{"compound": "monoclinic HfO2", "space_group": "P21/c", "system": "La on Hf's site next to Nb on Hf's site, charge +1, spin 1/2, about C1 symmetry, nucleus: Hf with 7 O at 2.02 to 2.50 Å, 2.5 Å from the atom with the most spin", "method": "PBEsol on HSE06 geometries", "remark": "the isotropic part lacks core polarization", "isotropic ¹⁷⁷Hf hyperfine coupling a [MHz]": -14.0, "axial ¹⁷⁷Hf hyperfine coupling b (A∥ = a + 2b) [MHz]": -0.65}